Q: What does the study of a defect (r2SCAN+rVV10, against HSE06's band edges, with one trapped carrier's self-interaction removed) give for antimony incorporated on the tellurium sublattice (SbTe) in NiAs-type MgTe (space group P63/mmc, hexagonal)?
A: The E_f(defect) at EF = (EV + EC)/2 for the most favorable chemical potentials is 0.74 eV.

Q: What does the study of a defect (r2SCAN, against HSE06's band edges) give for fluorine at an interstitial site (F_{i}) in ordered ZnSe0.75S0.25 (space group R3m, rhombohedral)?
A: The E_f(defect) at EF = (EV + EC)/2 for the most favorable chemical potentials is 0.76 eV and the ΔEf of the interstitial (EF at mid-gap, μ of the pure element) is -2.28 eV.